First-principles data

rhombohedral MgNi₄O₈ [R3̄m, #166] / Boltzmann equation in r2SCAN+U / relative contribution of phonon coherences to the lattice thermal conductivity at 600 K (BTE, r2SCAN+U) 4.20 % / average frequency-normalised phonon broadening at 600 K from r2SCAN+U Boltzmann transport calculations 1.49 %